Computed values

## ThScSi (I4/mmm, no. 139)
DFT (r2SCAN) results
volume: 24.1 Å³ per atom

## double perovskite Ba2YUO6
DFT (r2SCAN) results
remark: the magnetic order is undecided
magnetic moment: 0.00 μB per atom

## NiCoO2 (P4/mmm, no. 123)
DFT (r2SCAN) results
formation energy: -1.11 eV per atom

## Hg2Cd (I4/mmm, no. 139)
DFT (r2SCAN) results
formation energy: 0.01 eV per atom

## YPd2Ga3 (P6/mmm)
DFT (r2SCAN) results
formation energy: -0.79 eV per atom

## K2SnTe5 (I4/mcm)
DFT (r2SCAN) results
volume: 35.8 Å³ per atom

## LiMg2Rh2Sb (Amm2, no. 38)
DFT (r2SCAN) results
formation energy: -0.46 eV per atom

## AgPbO3 (Im-3, no. 204)
DFT (r2SCAN) results
density: 8.91 g/cm³
energy above competing phases: 47 meV/atom
cohesive energy: 3.44 eV/atom
states at Fermi level: 0.27 per eV per atom